First-principles data

Compound	Symmetry	System	Method	Remark	Photon energy of vertical emission on electron capture at charge +6, if radiative [eV]
monoclinic HfO2	P21/c	P-for-O substitution, 3-fold Hf-coordinated O site, mean distance 2.08 Å, total magnetic moment 1 μB for q = +6 and 0 μB for q = +5, metastable configuration for q = +5	HSE06	it has rearranged away from the named sites; one charge is never the lowest (negative U); an unsure charge correction; such energies were too low in their lab check	2.14